Task: estimate the Boltzmann equation in r2SCAN result for orthorhombic BaBiCuTe3 (space group Pnma, No. 62) (temperature: 300).
Answer: κl,avg at T = 300 K (r²SCAN) 0.65 W/(m K), lowest principal lattice thermal conductivity at 300 K from the phonon Boltzmann equation with r2SCAN force constants 0.40 W/(m K), anisotropy factor κ_lat(max)/κ_lat(min) at T = 300 K from the BTE with the r2SCAN meta-GGA 2.64, mean phonon Γ/ω at 300 K (r2SCAN BTE) 4.83 % and fraction of the phonon thermal conductivity carried by interband tunneling at 300 K (r2SCAN BTE) 26.30 %

Task: estimate the DFT-PBEsol result for Zr5In3B (space group P63/mcm).
Answer: bulk resistivity at room temperature 73.2 μΩ-cm

Task: estimate the DFT (r2SCAN) result for tetragonal Nb3W (space group P4/mmm, No. 123).
Answer: incompressibility 202 GPa

Task: estimate the DFT (r2SCAN) result for orthorhombic Cu2Si2As3P (space group Pmn21, No. 31).
Answer: mass density 4.67 g cm⁻³, E_hull (compound itself excluded from the hull) 57 meV/atom, cohesive energy of the solid 3.71 eV/atom and electronic density of states at the Fermi level N(EF) 0.45 per eV per atom

Q: What does hybrid DFT (HSE06) give for cubic OsTeSe (space group P213, No. 198)?
A: The calculated smallest direct gap is 0.78 eV.

Task: estimate the DFT (r2SCAN) result for trigonal Na3Ba2N (space group P-3m1, No. 164).
Answer: ratio of the second-largest to the largest principal plasma energy 1, solar-weighted absorptance of a planar surface 37 %, light transmittance τv of a layer of thickness 10 nm under daylight illumination 80 %, plasmonic quality factor −ε1/ε2 at 633 nm 2.07, reflectivity R(λ = 633 nm) 62 % and polarised reflectance contrast ΔR at 633 nm 47 points

Q: What does DFT-PBEsol give for the (01-18) surface of Sc7As4Te3 (space group R-3m)?
A: The electron work function is 3.09 eV.

Task: estimate the AMSET (on r2SCAN's bands) result for rhombohedral BiCdO3 (space group R3, No. 146) (wavelength: 430, thickness: 400, diameter: 20, bias: 0.8, gap: HSE06, bands: semilocal).
Answer: electron drift mobility in the photodiode 29.3 cm2/V·s and hole mobility in the photodiode 7.2 cm2/V·s

Task: estimate the DFT (r2SCAN) result for SrCu8Au4Zn (space group I4/mcm).
Answer: ρ(300 K) for 8 nm × 8 nm wire from r2SCAN 25.5 μΩ-cm

Task: estimate the DFT-PBEsol result for cubic DyPdAgZn (space group F-43m, No. 216) (remark: 4f moments left out).
Answer: magnetic moment 0.00 Bohr magnetons per atom

Q: What does DFT (r2SCAN) give for the β1-NiZn (110) surface (spin polarization neglected)?
A: The electron work function is 4.55 eV.

Q: What does DFT (r2SCAN) give for the tetragonal HgZnI4 (100) surface (space group I41cd, No. 110)?
A: The VBM depth below vacuum is 6.26 eV.